DFT results

formula  functional  remark  result
isolated Au_ad on Ru(0001) (biaxial tension, ε = 1.5%)  transition-state theory on r2SCAN+rVV10  not checked against measurements; the program warned about an electronic state  rate per path of hopping in the easiest direction (25 °C) 1.1e+10 s⁻¹; rate per path of hopping in the easiest direction (100 °C) 2.8e+10 s⁻¹
one adsorbed Ta atom on an Rh(111) substrate  transition-state theory on PBEsol  the same calculation in r2SCAN+rVV10 missed its lab check on barriers  rate per path of hopping in the easiest direction (25 °C) 220000 s⁻¹; rate per path of hopping in the easiest direction (100 °C) 5.7e+06 s⁻¹; rate per path of hopping in the easiest direction (250 °C) 2.3e+08 s⁻¹; rate per path of hopping in the easiest direction (400 °C) 1.8e+09 s⁻¹
lone Cu adatom on the Mn-alloyed Al(111) surface, with Mn in 25% of top-layer sites  transition-state theory on RPBE with PBEsol's prefactor  not checked against measurements; the adatom is metastable, as it's lower once it enters or rearranges the surface; the adatom is partly embedded, or the surface buckles under it; the added element's arrangement is assumed  rate per path of hopping in the easiest direction (25 °C) 630000 s⁻¹; rate per path of hopping in the easiest direction (100 °C) 1.6e+07 s⁻¹; rate per path of hopping in the easiest direction (250 °C) 6e+08 s⁻¹; rate per path of hopping in the easiest direction (400 °C) 4.6e+09 s⁻¹
isolated Sn atom on 2×1-reconstructed Si(100) with each dimer atom capped by one H  transition-state theory on HSE06//r2SCAN+rVV10  the same calculation in r2SCAN+rVV10 missed its lab check on barriers; assumes that the spin changes freely along the path; the prefactor is assumed, and may be tenfold off  rate per path of hopping in the easiest direction (25 °C) 7.6e-15 s⁻¹; rate per path of hopping in the easiest direction (100 °C) 2.4e-09 s⁻¹; rate per path of hopping in the easiest direction (250 °C) 0.0050 s⁻¹; rate per path of hopping in the easiest direction (400 °C) 17 s⁻¹
one adsorbed Ta atom on an Pt(100) substrate  transition-state theory on PBEsol with r2SCAN+rVV10's prefactor  the same calculation in r2SCAN+rVV10 missed its lab check on barriers; the adatom is metastable, as it's lower once it enters or rearranges the surface  rate per path of hopping in the easiest direction (25 °C) 1.4e-23 s⁻¹; rate per path of hopping in the easiest direction (100 °C) 1.7e-16 s⁻¹; rate per path of hopping in the easiest direction (250 °C) 2.1e-08 s⁻¹; rate per path of hopping in the easiest direction (400 °C) 0.00064 s⁻¹
one Zr adatom on O/TiN(111) (θ_O = 1 ML, O on the sites of the next N layer)  transition-state theory on r2SCAN+rVV10  this method missed its lab check on barriers; an idealized termination  rate per path of hopping in the easiest direction (25 °C) 1.6e-07 s⁻¹; rate per path of hopping in the easiest direction (100 °C) 0.0013 s⁻¹; rate per path of hopping in the easiest direction (250 °C) 40 s⁻¹; rate per path of hopping in the easiest direction (400 °C) 12000 s⁻¹
single In adatom on the bare wurtzite ZnO(10-10) surface  transition-state theory on rev-vdW-DF2 with r2SCAN+rVV10's prefactor  the same calculation in r2SCAN+rVV10 missed its lab check on barriers  rate per path of hopping in the easiest direction (25 °C) 1.6e+07 s⁻¹; rate per path of hopping in the easiest direction (100 °C) 1.6e+08 s⁻¹; rate per path of hopping in the easiest direction (250 °C) 2.2e+09 s⁻¹; rate per path of hopping in the easiest direction (400 °C) 9.3e+09 s⁻¹
a single Co adatom on bare WC(0001), ending in W  transition-state theory on RPBE with r2SCAN+rVV10's prefactor  the same calculation in r2SCAN+rVV10 missed its lab check on barriers  rate per path of hopping in the easiest direction (25 °C) 470000 s⁻¹; rate per path of hopping in the easiest direction (100 °C) 1.1e+07 s⁻¹; rate per path of hopping in the easiest direction (250 °C) 4.2e+08 s⁻¹; rate per path of hopping in the easiest direction (400 °C) 3.1e+09 s⁻¹
single Mn adatom on uncoated GaAs(110)  transition-state theory on PBEsol with r2SCAN+rVV10's prefactor  the same calculation in r2SCAN+rVV10 missed its lab check on barriers  rate per path of hopping in the easiest direction (25 °C) 2e+06 s⁻¹; rate per path of hopping in the easiest direction (100 °C) 3.3e+07 s⁻¹; rate per path of hopping in the easiest direction (250 °C) 8.1e+08 s⁻¹; rate per path of hopping in the easiest direction (400 °C) 4.7e+09 s⁻¹
a single Mn adatom on Ta(100)  transition-state theory on r2SCAN+rVV10  this method missed its lab check on barriers; functionals disagree on its spin  rate per path of hopping in the easiest direction (25 °C) 7.8e-07 s⁻¹; rate per path of hopping in the easiest direction (100 °C) 0.0042 s⁻¹; rate per path of hopping in the easiest direction (250 °C) 76 s⁻¹; rate per path of hopping in the easiest direction (400 °C) 18000 s⁻¹
single Ag adatom on monolayer h-BN under 1.5% of biaxial tension  transition-state theory on PBEsol  the same calculation in r2SCAN+rVV10 missed its lab check on barriers; the prefactor is assumed, and may be tenfold off; only a scale, as the barrier is under 3 kT  rate per path of hopping in the easiest direction (25 °C) 3.5e+12 s⁻¹; rate per path of hopping in the easiest direction (100 °C) 4.9e+12 s⁻¹; rate per path of hopping in the easiest direction (250 °C) 7.8e+12 s⁻¹; rate per path of hopping in the easiest direction (400 °C) 1.1e+13 s⁻¹
a single Sn adatom on monolayer 1T-PtSe2  transition-state theory on rev-vdW-DF2 with r2SCAN+rVV10's prefactor  the same calculation in r2SCAN+rVV10 missed its lab check on barriers  rate per path of hopping in the easiest direction (25 °C) 3.7e+09 s⁻¹; rate per path of hopping in the easiest direction (100 °C) 1.3e+10 s⁻¹; rate per path of hopping in the easiest direction (250 °C) 5.4e+10 s⁻¹